Simulation summary

We ran r2SCAN+rVV10 shifted to the HSE06 gap on Bi2S2BrCl (space group Pmm2) and found that its static index of refraction (electronic only) is 2.92, its electronic contribution to the dielectric constant is 8.51, its real refractive index (589 nm) is 3.56, its optical birefringence (λ → ∞) is 0.713, its birefringence (λ = 589 nm) is 1.688 and its direct absorption onset at α = 1 μm⁻¹ is 2.32 eV. When C16H14CuO6 (space group No. 14) is calculated with r2SCAN+rVV10 shifted to the HSE06 gap, the static index of refraction (electronic only) is 1.71, the electronic contribution to the dielectric constant is 2.92, the real refractive index (589 nm) is 1.74, the optical birefringence (λ → ∞) is 0.152, the birefringence (λ = 589 nm) is 0.169 and the Abbe's number is 34. We ran r2SCAN+rVV10 shifted to the HSE06 gap on C9H16O4 (space group No. 15) and found that its static index of refraction (electronic only) is 1.59, its electronic contribution to the dielectric constant is 2.53, its real refractive index (589 nm) is 1.60, its optical birefringence (λ → ∞) is 0.059, its birefringence (λ = 589 nm) is 0.062 and its Abbe's number is 69. When RbBi(SCN)4 (space group No. 18) is calculated with r2SCAN shifted to the HSE06 gap+SOC, the static index of refraction (electronic only) is 2.12, the electronic contribution to the dielectric constant is 4.51, the real refractive index (589 nm) is 2.29, the optical birefringence (λ → ∞) is 0.357, the birefringence (λ = 589 nm) is 0.466 and the Abbe's number is 7.0. When CoAuS2 (space group No. 13) is calculated with r2SCAN shifted to the HSE06 gap, the static index of refraction (electronic only) is 3.92, the electronic contribution to the dielectric constant is 15.4, the real refractive index (589 nm) is 4.66, the optical birefringence (λ → ∞) is 0.807, the birefringence (λ = 589 nm) is 0.476 and the direct absorption onset at α = 1 μm⁻¹ is 0.78 eV. When GaBrF (space group P-1) is calculated with r2SCAN+rVV10 shifted to the HSE06 gap, the static index of refraction (electronic only) is 1.93, the electronic contribution to the dielectric constant is 3.73, the real refractive index (589 nm) is 1.99, the optical birefringence (λ → ∞) is 0.369, the birefringence (λ = 589 nm) is 0.432 and the Abbe's number is 21. We ran r2SCAN+rVV10 shifted to the HSE06 gap on LaGa2Br5 (space group No. 15) and found that its static index of refraction (electronic only) is 2.11, its electronic contribution to the dielectric constant is 4.45, its real refractive index (589 nm) is 2.22, its optical birefringence (λ → ∞) is 0.068, its birefringence (λ = 589 nm) is 0.118 and its Abbe's number is 12. We ran r2SCAN shifted to the HSE06 gap on Na2CaUS4 (space group I-4m2) and found that its static index of refraction (electronic only) is 2.15, its electronic contribution to the dielectric constant is 4.63, its real refractive index (589 nm) is 2.25, its optical birefringence (λ → ∞) is 0.026, its birefringence (λ = 589 nm) is 0.029 and its direct absorption onset at α = 1 μm⁻¹ is 2.72 eV. When MgUB2O7 (space group Pbcm) is calculated with r2SCAN shifted to the HSE06 gap, the static index of refraction (electronic only) is 1.73, the electronic contribution to the dielectric constant is 2.98, the real refractive index (589 nm) is 1.76, the optical birefringence (λ → ∞) is 0.049, the birefringence (λ = 589 nm) is 0.040 and the Abbe's number is 35. When MgV4O10 (space group No. 2) is calculated with r2SCAN+U shifted to the HSE06 gap, the static index of refraction (electronic only) is 2.00, the electronic contribution to the dielectric constant is 4.01, the real refractive index (589 nm) is 2.08, the optical birefringence (λ → ∞) is 0.245, the birefringence (λ = 589 nm) is 0.279 and the Abbe's number is 16. When Tl2LaNpS4 (space group No. 10) is calculated with r2SCAN+rVV10 shifted to the HSE06 gap, the static index of refraction (electronic only) is 2.57, the electronic contribution to the dielectric constant is 6.60, the real refractive index (589 nm) is 2.85, the optical birefringence (λ → ∞) is 0.087, the birefringence (λ = 589 nm) is 0.258 and the direct absorption onset at α = 1 μm⁻¹ is 2.22 eV. We ran r2SCAN+U shifted to the HSE06 gap on tetragonal Ba2CoSi2O7 and found that its static index of refraction (electronic only) is 1.71, its electronic contribution to the dielectric constant is 2.92, its real refractive index (589 nm) is 1.73, its optical birefringence (λ → ∞) is 0.004, its birefringence (λ = 589 nm) is 0.003 and its Abbe's number is 53. We ran r2SCAN+U shifted to the HSE06 gap on Cs2USBr5 (space group I4mm) and found that its static index of refraction (electronic only) is 1.88, its electronic contribution to the dielectric constant is 3.53, its real refractive index (589 nm) is 1.96, its optical birefringence (λ → ∞) is 0.111, its birefringence (λ = 589 nm) is 0.147 and its Abbe's number is 13. We ran r2SCAN+rVV10 shifted to the HSE06 gap on Cs2RbSb2Br9 (space group No. 164) and found that its static index of refraction (electronic only) is 2.18, its electronic contribution to the dielectric constant is 4.77, its real refractive index (589 nm) is 2.45, its optical birefringence (λ → ∞) is 0.004, its birefringence (λ = 589 nm) is 0.015 and its direct absorption onset at α = 1 μm⁻¹ is 2.42 eV. When Ca3Er2UN6 (space group No. 12) is calculated with r2SCAN shifted to the HSE06 gap, the static index of refraction (electronic only) is 2.52, the electronic contribution to the dielectric constant is 6.33, the real refractive index (589 nm) is 2.70, the optical birefringence (λ → ∞) is 0.118, the birefringence (λ = 589 nm) is 0.154 and the Abbe's number is 9.0. We ran r2SCAN shifted to the HSE06 gap on barium metaphosphate (space group No. 19) and found that its static index of refraction (electronic only) is 1.63, its electronic contribution to the dielectric constant is 2.66, its real refractive index (589 nm) is 1.64, its optical birefringence (λ → ∞) is 0.033, its birefringence (λ = 589 nm) is 0.035 and its Abbe's number is 79. When BaP2O6 (amorphous) is measured, the refractive index is 1.5899 (at 546.06 nm, melt-quenched glass). When C14H18BrNO3S (space group P-1) is calculated with r2SCAN+rVV10 shifted to the HSE06 gap, the static index of refraction (electronic only) is 1.71, the electronic contribution to the dielectric constant is 2.93, the real refractive index (589 nm) is 1.74, the optical birefringence (λ → ∞) is 0.164, the birefringence (λ = 589 nm) is 0.182 and the Abbe's number is 36. When CaCuF6 (space group No. 2) is calculated with r2SCAN shifted to the HSE06 gap, the static index of refraction (electronic only) is 1.91, the electronic contribution to the dielectric constant is 3.66, the real refractive index (589 nm) is 2.18, the optical birefringence (λ → ∞) is 0.184, the birefringence (λ = 589 nm) is 0.235 and the direct absorption onset at α = 1 μm⁻¹ is 2.16 eV. We ran r2SCAN+U shifted to the HSE06 gap on SrV4O10 (space group No. 8) and found that its static index of refraction (electronic only) is 2.43, its electronic contribution to the dielectric constant is 5.92, its real refractive index (589 nm) is 2.57, its optical birefringence (λ → ∞) is 0.612, its birefringence (λ = 589 nm) is 1.063 and its direct absorption onset at α = 1 μm⁻¹ is 1.69 eV. We ran r2SCAN shifted to the HSE06 gap on K3PuO4(OH)2·2H2O (space group No. 14) and found that its static index of refraction (electronic only) is 1.72, its electronic contribution to the dielectric constant is 2.96, its real refractive index (589 nm) is 1.75, its optical birefringence (λ → ∞) is 0.173, its birefringence (λ = 589 nm) is 0.193 and its Abbe's number is 27. When Sr5CaS6 (space group No. 12) is calculated with r2SCAN+rVV10 shifted to the HSE06 gap, the static index of refraction (electronic only) is 2.08, the electronic contribution to the dielectric constant is 4.35, the real refractive index (589 nm) is 2.16, the optical birefringence (λ → ∞) is 0.000, the birefringence (λ = 589 nm) is 0.000 and the Abbe's number is 19. We ran r2SCAN+rVV10 shifted to the HSE06 gap on Cs3Sr2USe6 (space group C2/m) and found that its static index of refraction (electronic only) is 2.18, its electronic contribution to the dielectric constant is 4.75, its real refractive index (589 nm) is 2.34, its optical birefringence (λ → ∞) is 0.033, its birefringence (λ = 589 nm) is 0.060 and its direct absorption onset at α = 1 μm⁻¹ is 2.65 eV. When TiBrCl (space group No. 31) is calculated with r2SCAN+U+rVV10 shifted to the HSE06 gap, the static index of refraction (electronic only) is 1.93, the electronic contribution to the dielectric constant is 3.72, the real refractive index (589 nm) is 2.00, the optical birefringence (λ → ∞) is 0.115, the birefringence (λ = 589 nm) is 0.179 and the direct absorption onset at α = 1 μm⁻¹ is 2.77 eV. When Cs2AuNbS4 (space group Fddd) is calculated with r2SCAN+rVV10 shifted to the HSE06 gap, the static index of refraction (electronic only) is 2.26, the electronic contribution to the dielectric constant is 5.11, the real refractive index (589 nm) is 2.44, the optical birefringence (λ → ∞) is 0.186, the birefringence (λ = 589 nm) is 0.211 and the direct absorption onset at α = 1 μm⁻¹ is 2.72 eV.